When La2P2PdPt in P-6m2, hexagonal (+1% isotropic strain within the (0001) plane) is calculated with DFT (r2SCAN), the unit-cell edge length a is 4.291 Å, the c-axis length is 8.057 Å, the crystal density is 8.289 g/cc, the average nearest-neighbor distance is 2.715 Å, the distance from platinum to the closest atom in its first coordination shell is 2.477 Å and the maximum distance from Pt to its first-shell neighbors is 2.477 Å.
When AgCuSc2Se4 in I-42m, tetragonal (+0.75% [001] uniaxial strain) is calculated with DFT (r2SCAN), the unit-cell edge length a is 5.993 Å, the c-axis length is 11.49 Å, the crystal density is 4.643 g/cc, the average nearest-neighbor distance is 2.497 Å, the distance from scandium to the closest atom in its first coordination shell is 2.578 Å and the maximum distance from Sc to its first-shell neighbors is 2.578 Å.
When Ge4HfLu in Pm, monoclinic is calculated with DFT (r2SCAN), the unit-cell edge length a is 3.851 Å, the cell parameter along the b axis is 3.777 Å, the c-axis length is 7.989 Å, the crystal density is 9.482 g/cc, the average nearest-neighbor distance is 2.684 Å and the average distance between Lu and its 10 nearest neighbours is 2.974 Å.
We ran DFT (r2SCAN) on F6PTl in R-3m, rhombohedral (-0.8% isotropic strain within the (0001) plane) (remark: doubtful: two programs disagree under PBEsol) and found that its unit-cell edge length a is 7.364 Å and its distance from thallium to the closest atom in its first coordination shell is 2.950 Å.